Relaxed structures from a DFT study of randomly placed Ar atoms on Al sites in Al (Fm-3m); 2.9 per 100 lattice sites

They can include metastable forms, forms that only their symmetry keeps from distorting, and reference structures, such as a clean host or a free molecule. Many lattices were held, and may come from another functional. Learned potentials proposed many of the starting structures, and made any amorphous part.

A periodic cell (202 Al and 6 Ar atoms), relaxed in PBEsol with the lattice free:
208
Lattice="4.0326 -10.1837 10.1585 4.0655 -8.223 -12.2814 14.0867 6.1003 -0.0005" pbc="T T T"
Al 12.267 -6.072 -10.249
Al 10.145 -4.004 -10.16
Al 14.179 -3.924 -10.172
Al 16.215 -2.005 -10.216
Al 8.12 -5.985 -10.093
Al 5.929 -7.908 -10.018
Al 10.226 -8.016 -9.926
Al 18.256 -3.932 -9.939
Al 10.106 -10.268 -8.155
Al 8.074 -8.115 -8.155
Al 12.142 -4.08 -8.196
Al 8.103 -4.048 -8.165
Al 14.119 -2.01 -8.192
Al 6.14 -10.219 -8.073
Al 12.181 -8.226 -8.124
Al 4.033 -8.043 -8.056
Al 14.08 -6.175 -8.117
Al 6.049 -6.014 -8.094
Al 10.168 -6.045 -8.11
Al 16.141 -4.022 -8.082
Al 16.128 0.013 -8.135
Al 18.267 -6.172 -8.038
Al 14.051 -0.009 -6.251
Al 10.128 -12.29 -6.193
Al 12.127 -10.271 -6.171
Al 8.13 -10.245 -6.165
Al 10.12 -8.199 -6.162
Al 18.151 -8.247 -6.173
Al 8.095 -6.155 -6.154
Al 16.15 -6.199 -6.22
Al 4.096 -6.046 -6.154
Al 6.119 -4.05 -6.156
Al 10.1 -4.114 -6.155
Al 12.108 -2.107 -6.181
Al 6.118 -12.294 -6.115
Al 14.145 -8.257 -6.137
Al 6.088 -8.178 -6.131
Al 12.123 -6.183 -6.135
Al 14.096 -4.157 -6.15
Al 18.184 -4.125 -6.132
Al 8.085 -2.053 -6.145
Al 16.1 -2.125 -6.138
Al 10.115 -14.26 -4.185
Al 12.164 -12.284 -4.151
Al 18.165 -10.221 -4.154
Al 16.158 -8.21 -4.15
Al 10.119 -2.169 -4.194
Al 6.056 -2.067 -4.162
Al 8.134 -0.061 -4.25
Al 12.178 -0.094 -4.211
Al 8.131 -12.265 -4.138
Al 16.167 -12.265 -4.141
Al 6.096 -10.266 -4.126
Al 10.137 -10.244 -4.147
Al 14.158 -10.245 -4.141
Al 4.112 -8.301 -4.103
Al 8.099 -8.233 -4.142
Al 12.133 -8.226 -4.137
Al 20.159 -8.174 -4.142
Al 6.036 -6.222 -4.142
Al 10.091 -6.197 -4.13
Al 14.148 -6.205 -4.141
Al 18.137 -6.176 -4.149
Al 12.1 -4.201 -4.137
Al 16.134 -4.163 -4.131
Al 8.096 -4.146 -4.143
Al 4.129 -4.016 -4.129
Al 14.042 -2.236 -4.112
Al 13.914 2.089 -4.088
Ar 16.075 0.016 -4.033
Al 6.119 0.084 -2.39
Al 10.197 -0.267 -2.292
Al 6.14 -4.296 -2.166
Al 8.003 -2.082 -2.158
Al 14.038 4.136 -2.207
Al 8.23 -18.231 -2.105
Al 10.039 -16.151 -2.098
Al 12.127 -14.298 -2.108
Al 8.084 -14.22 -2.101
Al 6.078 -12.257 -2.105
Al 10.146 -12.257 -2.113
Al 14.144 -12.235 -2.098
Al 18.23 -12.182 -2.104
Al 8.13 -10.26 -2.106
Al 12.142 -10.242 -2.117
Al 16.166 -10.214 -2.112
Al 20.196 -10.172 -2.107
Al 6.126 -8.304 -2.08
Al 10.136 -8.245 -2.099
Al 14.142 -8.209 -2.11
Al 18.16 -8.182 -2.106
Al 8.098 -6.27 -2.127
Al 12.114 -6.211 -2.111
Al 16.137 -6.193 -2.099
Al 10.062 -4.178 -2.131
Al 14.096 -4.24 -2.075
Al 18.159 -4.185 -2.071
Al 12.039 -2.274 -2.073
Al 13.908 -0.262 -2.093
Al 11.918 2.007 -2.053
Al 16.18 -14.146 -2.047
Al 4.165 -6.33 -2.019
Al 1.904 -4.091 -1.951
Al 16.111 -2.28 -2.031
Ar 8.312 1.835 -1.788
Ar 3.933 -1.945 -1.669
Al 13.928 1.597 -0.199
Al 8.098 -12.224 -0.065
Al 12.134 -12.244 -0.062
Al 16.176 -12.19 -0.068
Al 6.089 -10.252 -0.052
Al 10.123 -10.24 -0.063
Al 14.139 -10.21 -0.078
Al 18.18 -10.173 -0.057
Al 12.14 -8.233 -0.068
Al 16.138 -8.187 -0.075
Al 20.146 -8.13 -0.058
Al 10.16 -6.282 -0.065
Al 18.133 -6.16 -0.055
Al 8.237 -4.406 -0.056
Al 14.028 -2.223 -0.06
Al 9.87 -2.135 -0.096
Al 16.068 -0.262 -0.146
Al 11.866 -0.192 -0.141
Al 8.032 -16.182 -0.025
Al 10.112 -14.219 -0.044
Al 4.062 -8.292 -0.003
Al 8.113 -8.254 -0.041
Al 6.121 -6.319 -0.035
Al 14.103 -6.185 -0.045
Al 4.034 -4.504 -0.039
Al 12.036 -4.177 -0.043
Al 16.102 -4.194 -0.029
Al 6.299 -2.713 -0.03
Ar 4.032 0.125 0.048
Al 12.321 4.259 -0.013
Al 1.279 -2.339 0.071
Al 7.504 -0.326 0.078
Al 10.265 2.384 0.135
Al 6.095 2.244 0.169
Ar 3.926 -2.016 1.691
Al 18.124 -8.138 1.95
Al 9.822 -0.094 1.87
Al 8.091 -14.188 1.973
Al 6.066 -12.218 1.971
Al 10.116 -12.215 1.978
Al 14.146 -12.222 1.97
Al 8.075 -10.205 1.985
Al 12.127 -10.225 1.979
Al 16.137 -10.184 1.953
Al 6.053 -8.221 2.005
Al 10.115 -8.209 1.984
Al 14.115 -8.18 1.972
Al 3.967 -6.206 2.035
Al 8.11 -6.231 2.024
Al 12.088 -6.159 1.99
Al 16.086 -6.154 1.979
Al 1.791 -4.255 2.014
Al 18.125 -4.157 1.992
Al 10.057 -4.108 2.007
Al 14.052 -4.131 1.995
Al 16.104 -2.164 1.978
Al 11.983 -2.051 1.969
Al 14.124 -0.28 1.951
Al 6.077 -4.317 2.095
Al 7.943 -2.155 2.104
Ar 12.22 1.996 2.101
Al 6.061 -14.189 3.92
Al 8.084 -12.188 4.005
Al 6.029 -10.203 4.023
Al 10.088 -10.189 4.004
Al 14.162 -10.23 3.955
Al 3.999 -8.171 4.017
Al 8.074 -8.178 4.04
Al 12.115 -8.159 4.002
Al 16.105 -8.155 3.974
Al 10.084 -6.11 4.006
Al 14.092 -6.122 4.011
Al 18.099 -6.117 4.02
Al 12.072 -4.091 4.042
Al 16.077 -4.106 3.999
Al 10.033 -2.071 4.044
Al 14.08 -2.103 4.045
Al 6.065 -6.178 4.063
Al 3.998 -4.123 4.068
Al 8.068 -4.115 4.077
Al 12.044 -0.14 4.136
Al 16.076 -0.08 4.061
Al 14.168 -8.197 5.946
Al 6.015 -12.303 6.004
Al 8.006 -10.159 6.02
Al 6.009 -8.079 6.02
Al 10.121 -8.057 5.963
Al 16.061 -6.079 6.029
Al 18.044 -4.031 5.992
Al 4.019 -6.065 6.06
Al 8.077 -6.082 6.076
Al 12.129 -6.076 6.073
Al 10.086 -4.059 6.088
Al 14.102 -4.037 6.085
Al 12.082 -2.058 6.106
Al 16.101 -2.023 6.079
Al 5.856 -9.981 7.923
Al 8.109 -8.035 7.998
Al 3.987 -8 8.101
Al 10.111 -6.042 8.129
Al 14.192 -5.952 8.127
Al 16.158 -3.986 8.129

A periodic cell (202 Al and 6 Ar atoms), relaxed in PBEsol with the lattice free:
208
Lattice="4.0734 -8.1596 -12.2715 -12.1556 4.0442 -8.1356 8.0838 12.1307 -4.0384" pbc="T T T"
Al -3.991 1.956 -22.401
Al -2.095 4.048 -22.357
Al -0.015 6.036 -22.377
Al -8.07 -4.107 -20.392
Al -6.061 -2.08 -20.395
Al -4.021 -0.074 -20.386
Al -4.08 3.985 -20.374
Al -2.057 6.051 -20.368
Al -0.023 8.027 -20.377
Al -2.101 1.991 -20.302
Al -0.037 4.082 -20.284
Al 2.034 6.026 -20.348
Al -8.1 -2.069 -18.379
Al -6.084 -0.064 -18.366
Al -4.085 6.015 -18.377
Al -2.087 8.049 -18.368
Al -0.12 10.066 -18.421
Al -6.084 -4.105 -18.347
Al -4.052 -2.063 -18.344
Al -2.058 -0.059 -18.317
Al -4.09 1.948 -18.333
Al 0.003 1.986 -18.335
Al 4.108 1.97 -18.316
Al -2.077 3.995 -18.349
Al 2.035 4.001 -18.329
Al 6.129 3.99 -18.32
Al -0.031 6.019 -18.342
Al 4.088 6.039 -18.339
Al 2 8.006 -18.323
Al 1.862 10.086 -16.476
Al -8.124 -0.062 -16.365
Al -6.129 1.976 -16.367
Al -4.089 3.977 -16.373
Al -0.012 3.958 -16.366
Al -2.089 5.985 -16.376
Al 2.051 5.952 -16.379
Al -0.122 8.035 -16.438
Al 4.163 8.124 -16.381
Al -4.043 -4.089 -16.321
Al 0.052 -4.065 -16.282
Al -6.104 -2.101 -16.341
Al -1.987 -2.07 -16.322
Al 2.062 -2.014 -16.287
Al -4.067 -0.059 -16.279
Al 4.088 -0.065 -16.324
Al 0.039 -0.032 -16.334
Al -2.024 1.973 -16.35
Al 2.052 1.973 -16.327
Al 6.112 1.957 -16.296
Al 4.083 3.981 -16.326
Al 8.112 3.986 -16.295
Al 6.105 6.013 -16.314
Al -4.111 8.016 -16.343
Al -2.135 10.069 -16.331
Al -4.032 -2.115 -14.388
Al -6.171 -0.046 -14.388
Al -1.913 -0.025 -14.357
Al -4.093 2.04 -14.403
Al -4.161 5.92 -14.394
Al -0.03 5.876 -14.397
Al -2.054 7.911 -14.389
Al -0.205 10.078 -14.351
Al 0.024 -6.117 -14.271
Al -1.968 -4.099 -14.315
Al 0.053 -2.055 -14.284
Al 4.08 -2.054 -14.262
Al 6.09 -0.065 -14.28
Al 2.051 -0.032 -14.287
Al -8.136 1.97 -14.295
Al 0.05 2.002 -14.304
Al 4.067 1.966 -14.287
Al 8.095 1.976 -14.274
Al -6.181 3.979 -14.322
Al -2.03 3.973 -14.346
Al 2.072 3.998 -14.312
Al 6.094 3.983 -14.285
Al 10.126 3.991 -14.274
Al 4.145 5.966 -14.293
Al 8.102 6.008 -14.286
Al -6.204 8.004 -14.344
Ar 2.047 8.168 -14.314
Al -4.161 10.026 -14.328
Al -2.135 12.106 -14.255
Al 2.048 -4.073 -14.249
Al 6.09 8.008 -14.234
Al -2.112 5.939 -12.385
Al -4.298 7.824 -12.447
Al 2.074 -6.131 -12.278
Al 0.034 -4.104 -12.257
Al 4.061 -4.089 -12.264
Al -1.869 -2.107 -12.267
Al 2.039 -2.058 -12.257
Al 6.086 -2.071 -12.252
Al -8.153 -0.03 -12.309
Al 0.007 -0.012 -12.251
Al 4.057 -0.045 -12.253
Al 6.089 1.967 -12.266
Al -4.104 3.926 -12.349
Al 0.038 4.022 -12.256
Al 8.085 3.993 -12.265
Al -6.224 5.943 -12.307
Al 10.087 6.007 -12.27
Al 0.08 7.74 -12.336
Ar -4.036 -0.003 -12.227
Al -10.156 1.955 -12.202
Al -6.207 2.034 -12.171
Al 2.023 1.975 -12.244
Al -1.901 2.106 -12.238
Al -8.196 3.993 -12.241
Al 4.1 3.952 -12.247
Al 2.146 5.937 -12.206
Al 6.089 6.001 -12.212
Al 8.114 8.02 -12.218
Al -5.998 10.081 -12.164
Al 4.124 8.07 -12.117
Al -0.107 12.118 -12.15
Al -4.128 12.188 -12.122
Al -2.037 14.126 -12.15
Ar -2.142 9.854 -12.038
Al 1.917 10.205 -12.005
Al 4.052 -2.084 -10.254
Al 2.045 -0.061 -10.258
Al -6.191 4.099 -10.262
Al -4.199 5.909 -10.317
Al 2.028 -4.102 -10.249
Al 0.046 -2.098 -10.215
Al -6.187 -0.254 -10.182
Al 6.06 -0.056 -10.234
Al -1.878 -0.021 -10.156
Al -8.21 1.958 -10.216
Al 4.061 1.959 -10.233
Al -3.904 2.179 -10.231
Al 2.075 3.998 -10.236
Al 6.066 3.995 -10.202
Al -1.963 4.184 -10.2
Al 4.074 6.034 -10.161
Al 8.063 6.021 -10.204
Al -8.104 6.112 -10.159
Al -5.995 8.071 -10.152
Al 1.986 8.079 -10.189
Al 6.088 8.052 -10.154
Al 10.07 8.052 -10.207
Al -3.845 -2.067 -10.137
Al 0.031 2.023 -10.141
Al -10.131 4.046 -10.14
Al 0.146 5.984 -10.138
Ar -2.148 7.983 -10.118
Al 4.072 10.048 -10.097
Al -0.048 14.176 -10.073
Al 2.136 12.127 -9.991
Al -2.077 12.19 -10.02
Al -4.26 10.307 -9.919
Al 0.119 10.268 -9.89
Al 2.098 1.957 -8.252
Al 2.052 -2.111 -8.211
Al -3.932 -0.116 -8.179
Al 0.059 -0.107 -8.244
Al 4.041 -0.072 -8.23
Ar -5.969 2.031 -8.171
Al 6.009 1.952 -8.217
Al -2.089 2.071 -8.189
Al 4.035 4.022 -8.206
Al 0.106 4.072 -8.178
Al -1.93 -2.088 -8.115
Al -8.182 4.109 -8.107
Al -3.947 4.191 -8.104
Al -6.083 6.011 -8.11
Al 6.049 6.025 -8.145
Al 2.095 6.071 -8.113
Al 4.057 8.062 -8.106
Al 8.059 8.058 -8.15
Al 6.058 10.048 -8.068
Al -1.93 6.01 -7.973
Al -4.188 8.121 -7.99
Al 0.111 8.094 -8.032
Al 2.109 10.107 -8.018
Al -2.032 10.21 -8.028
Al 4.084 12.104 -8.011
Al 0.036 12.219 -7.993
Al 2.081 -0.141 -6.162
Al 0.023 -2.031 -6.113
Al -2.048 -0.129 -6.064
Ar 0.039 2.002 -6.055
Al 3.935 1.976 -6.142
Al 2.153 4.121 -6.062
Al 4.092 6.076 -6.065
Al -1.996 8.123 -6.137
Al 6.066 8.074 -6.072
Al -3.854 2.023 -5.996
Al -6.066 4.122 -6.005
Al -2.045 4.141 -5.997
Al 0.072 6.006 -6.025
Al -4.038 6.119 -6.035
Al 2.057 8.078 -6.044
Al 4.062 10.085 -6.013
Al 8.063 10.095 -6.049
Al 6.07 12.113 -6.008
Al -6.018 2.072 -4.087
Al -0.001 -0.115 -3.975
Al 2.109 2.073 -3.956
Al 4.127 4.073 -4.026
Al 2.077 6.092 -4.005
Al 4.082 8.069 -4.016
Al 6.07 10.115 -4.008
Al -2.062 2.032 -3.908
Al 0.021 4.142 -3.93
Al 0.023 2.03 -2.041
Al 2.057 4.089 -1.974

A periodic cell (202 Al and 6 Ar atoms), relaxed in PBEsol with the lattice free:
208
Lattice="0.155 8.0935 12.1846 0.0536 -12.1582 8.1348 16.2803 0.0457 0.1773" pbc="T T T"
Al 1.873 0.279 1.769
Ar 4.086 -1.959 2.085
Al 8.114 -1.996 2.14
Al 12.077 -2.007 2.052
Al 16.292 -1.965 2.065
Al 10.136 0.031 2.115
Al 6.269 0.119 2.146
Al 14.144 0.099 2.065
Ar 2.239 -1.994 4.021
Al 2.173 -5.987 4.095
Al 0.102 -4.144 4.126
Al 2.112 2.014 4.059
Al 6.292 -6.114 4.199
Al 12.066 -4.105 4.171
Al 8.248 -4.022 4.201
Al 10.249 -1.994 4.193
Ar 14.19 -2.022 4.212
Al 8.268 0.027 4.209
Al 12.115 0.113 4.193
Al 16.322 0.176 4.191
Al 14.214 1.984 4.21
Al 6.33 2.089 4.21
Al 10.202 2.084 4.185
Al 14.24 -5.845 4.317
Al 4.38 -4.209 4.335
Al 6.261 -2.001 4.276
Al 4.369 0.232 4.343
Al 6.237 -8.079 6.22
Al 10.185 -8.108 6.237
Al 14.206 -8.025 6.192
Al 2.157 -7.859 6.242
Al 8.258 -6.082 6.227
Al 0.059 -6.041 6.238
Al 0.095 -2.027 6.188
Al 8.269 -2.002 6.23
Al 2.178 0.127 6.198
Al 8.272 2.07 6.228
Al 12.241 2.064 6.242
Al 2.146 3.927 6.203
Al 14.275 4.046 6.246
Al 6.26 4.081 6.228
Al 4.27 -6.083 6.313
Al 12.174 -6.056 6.252
Al 2.195 -4.158 6.264
Al 6.318 -4.063 6.287
Al 10.206 -4.04 6.269
Al 4.303 -2.004 6.258
Al 12.161 -2.001 6.339
Al 6.313 0.057 6.284
Al 10.233 0.052 6.265
Al 14.302 0.127 6.343
Al 4.272 2.077 6.304
Al 16.337 2.072 6.307
Al 14.272 -4.076 6.41
Al 2.02 -10.087 7.855
Al 2.156 -2.005 8.08
Al 0.103 0.011 8.147
Al 8.21 -12.109 8.208
Al 6.223 -10.106 8.219
Al 10.203 -10.101 8.236
Al 14.159 -10.08 8.239
Al 12.223 -8.077 8.24
Al 16.236 -8.073 8.249
Al 6.292 -6.065 8.244
Al 4.251 -4.005 8.222
Al 6.268 -1.999 8.25
Al 14.307 -1.966 8.248
Al 4.234 0.004 8.227
Al 2.162 2.018 8.196
Al 4.211 4.083 8.241
Al 8.261 4.078 8.229
Al 12.275 4.076 8.239
Al 4.207 -8.116 8.27
Al 8.224 -8.09 8.258
Al 2.156 -6.069 8.331
Al 10.231 -6.073 8.276
Al 14.227 -6.078 8.293
Al 12.238 -4.06 8.296
Al 8.27 -4.029 8.272
Al 16.353 -3.998 8.346
Al 10.248 -2 8.29
Al 8.267 0.019 8.262
Al 12.277 0.044 8.284
Al 6.272 2.055 8.256
Al 10.26 2.065 8.252
Al 14.304 2.063 8.299
Al 16.341 4.071 8.282
Al 2.038 -8.376 9.995
Al 4.349 -6.03 10.141
Al 2.178 -3.92 10.12
Al 0.107 -2.027 10.104
Al 2.179 -0.059 10.15
Al 2.128 4.07 10.107
Al 4.197 -10.208 10.234
Al 16.169 -10.066 10.22
Al 16.224 -6.06 10.232
Al 6.277 -4.004 10.25
Al 4.24 -1.985 10.229
Al 4.222 2.018 10.186
Al 12.271 2.068 10.24
Al 6.267 4.054 10.218
Al 10.264 4.085 10.247
Al 8.28 6.097 10.22
Al 8.266 -10.082 10.28
Al 12.2 -10.075 10.279
Al 6.236 -8.127 10.253
Al 10.261 -8.057 10.286
Al 14.225 -8.094 10.292
Al 8.234 -6.06 10.287
Al 12.275 -6.059 10.304
Al 10.261 -4.052 10.291
Al 14.29 -4.014 10.266
Al 8.272 -1.996 10.287
Al 12.276 -2.021 10.25
Al 6.252 0.022 10.269
Al 10.275 0.025 10.267
Al 14.344 0.008 10.32
Al 8.279 2.035 10.257
Al 16.382 2.056 10.267
Al 14.309 4.101 10.256
Al 4.22 6.076 10.277
Al 12.28 6.091 10.267
Al 16.329 6.082 10.278
Ar 2.193 -6.281 12.052
Al 0.188 -0.026 12.066
Al 2.174 1.976 12.057
Al 4.207 3.972 12.131
Al 2.062 6.06 12.096
Al 2.218 -2.061 12.237
Al 14.345 -2.09 12.234
Al 4.248 0.038 12.245
Al 12.236 0.013 12.207
Al 14.312 2.095 12.185
Al 12.256 4.081 12.241
Al 16.345 4.07 12.23
Al 6.363 6.101 12.177
Al 4.348 -8.264 12.316
Al 16.244 -8.232 12.346
Al 12.304 -8.082 12.343
Al 8.278 -8.045 12.305
Al 6.209 -6.08 12.276
Al 10.285 -6.055 12.321
Al 14.361 -6.078 12.34
Al 12.297 -4.075 12.297
Al 4.29 -3.996 12.258
Al 8.263 -4.045 12.303
Al 16.341 -4.028 12.277
Al 6.266 -2.006 12.274
Al 10.277 -2.04 12.289
Al 8.299 0.017 12.296
Al 6.286 2.041 12.25
Al 10.261 2.048 12.261
Al 8.292 4.056 12.265
Al 10.259 6.096 12.279
Al 14.322 6.078 12.361
Al 2.059 3.871 14.017
Al 2.153 0.141 14.13
Al 2.194 -4.084 14.22
Al 4.304 -1.968 14.239
Al 14.304 3.94 14.244
Al 10.309 -8.072 14.348
Al 4.302 -6.093 14.345
Al 8.275 -6.053 14.334
Al 12.327 -6.051 14.34
Al 10.292 -4.051 14.329
Al 6.294 -4.033 14.303
Al 14.321 -4.014 14.341
Al 12.249 -2.112 14.329
Al 16.424 -2.106 14.293
Al 8.299 -2.017 14.313
Al 6.302 0.038 14.271
Al 10.37 -0.015 14.33
Al 8.344 2.012 14.315
Al 4.284 2.128 14.265
Al 12.198 2.099 14.287
Al 16.411 2.104 14.28
Al 6.393 3.973 14.332
Al 10.252 4.068 14.297
Al 16.33 -6.1 14.402
Ar 14.346 0.025 14.392
Al 2.183 -6.086 16.201
Al 4.305 -4.095 16.333
Al 8.3 -4.033 16.344
Al 6.272 -2.004 16.316
Al 8.354 -0.039 16.343
Al 4.395 0.157 16.319
Al 6.288 -6.056 16.359
Al 10.327 -6.059 16.35
Al 14.352 -6.065 16.368
Al 12.324 -4.055 16.375
Al 16.367 -4.122 16.405
Al 10.313 -2.054 16.383
Ar 2.149 -1.861 16.354
Al 10.305 2.015 16.376
Al 14.42 -2.091 16.474
Al 12.258 -0.014 16.472
Al 16.444 0.315 16.512
Al 2.167 -4.174 18.277
Al 6.341 -4.029 18.344
Al 14.33 -4.089 18.43
Al 10.326 -4.047 18.389
Al 4.407 -1.952 18.383
Al 8.337 -2.019 18.372
Al 12.341 -2.039 18.414
Al 16.267 -2.016 18.51
Al 4.279 -3.939 20.263
Al 12.33 -4.03 20.404
Al 16.344 -4.02 20.386
